Computed values

r2SCAN+SOC gives CaRhBi(010) (space group Pnma) (film 7.0 angstroms in thickness) a density of states within about 0.2 eV of the Fermi level of 0.701 states/eV per atom.

r2SCAN+rVV10 predicts that a nanosheet of VSnPt<sub>2</sub>Se<sub>8</sub> (space group C2/m) (number of layers: 1) has a density of states within about 0.2 eV of the Fermi level of 0.314 states/eV per atom and a largest spin moment on one atom of 1.325 μB.

r2SCAN+D3(BJ) gives SrCuGe(110) (space group I4<sub>1</sub>md) (film 4.6 angstroms in thickness) a density of states within about 0.2 eV of the Fermi level of 0.402 states/eV per atom.

HSEsol predicts that VMo<sub>4</sub>GeSi<sub>2</sub>(101) (space group I4/mcm) (film 8.6 angstroms in thickness) has a density of states within about 0.2 eV of the Fermi level of 0.486 states/eV per atom.

r2SCAN meta-GGA predicts that Heusler ZrNi<sub>2</sub>Sn(110) (film 11.0 angstroms in thickness) has a density of states within about 0.2 eV of the Fermi level of 0.739 states/eV per atom.

r2SCAN+SOC gives Ca<sub>3</sub>PdCu(010) (space group P2<sub>1</sub>/m) (film 8.3 angstroms in thickness) a density of states within about 0.2 eV of the Fermi level of 0.548 states/eV per atom.

HISS gives Sc<sub>3</sub>RhIn<sub>3</sub>Sn<sub>2</sub> (space group P-62m) a density of states within about 0.2 eV of the Fermi level of 0.259 states/eV per atom.

HSE06 hybrid DFT gives BaPtZn<sub>3</sub>(010) (space group Cmc2<sub>1</sub>) (film 18.0 angstroms in thickness) a density of states within about 0.2 eV of the Fermi level of 0.406 states/eV per atom.

HSE06 hybrid DFT gives W<sub>3</sub>MoCr<sub>2</sub>(101) (space group P4/mmm) (film 5.8 angstroms in thickness) a density of states within about 0.2 eV of the Fermi level of 0.497 states/eV per atom, a spin polarisation near the Fermi level of 11.33 % and a largest spin moment on one atom of 3.709 μB.

r2SCAN+rVV10 predicts that NbWO<sub>4</sub>(110) (space group I4<sub>1</sub>md) (film 9.8 angstroms in thickness) has a density of states within about 0.2 eV of the Fermi level of 0.254 states/eV per atom.

HSE06 hybrid DFT gives a thin film exposing the (11-20) face of iridium monoboride (ca. 14 Å thick, outermost iridium exchanged for ruthenium) a density of states within about 0.2 eV of the Fermi level of 0.264 states/eV per atom.

r2SCAN meta-GGA gives Ta<sub>5</sub>W<sub>2</sub>(0001) (space group R-3m) (film 19.5 angstroms in thickness) a density of states within about 0.2 eV of the Fermi level of 1.027 states/eV per atom.

rev-vdW-DF2 gives HfZrAsP(11-20) (space group P-3m1) (film 3.7 angstroms in thickness) a density of states within about 0.2 eV of the Fermi level of 0.490 states/eV per atom.

r2SCAN meta-GGA gives U<sub>2</sub>Ni<sub>2</sub>In(100) (space group P4/mbm) (film 3.7 angstroms in thickness) a density of states within about 0.2 eV of the Fermi level of 1.025 states/eV per atom, a spin polarisation near the Fermi level of 47.78 % and a largest spin moment on one atom of 2.405 μB.

DFT-LDA predicts that RuRh4 (space group I4/m) has a density of states within about 0.2 eV of the Fermi level of 1.206 states/eV per atom.

MS-PBEl gives a thin film exposing the (110) face of TiV<sub>2</sub> (ca. 9 Å thick, outermost titanium exchanged for zirconium) a density of states within about 0.2 eV of the Fermi level of 1.594 states/eV per atom.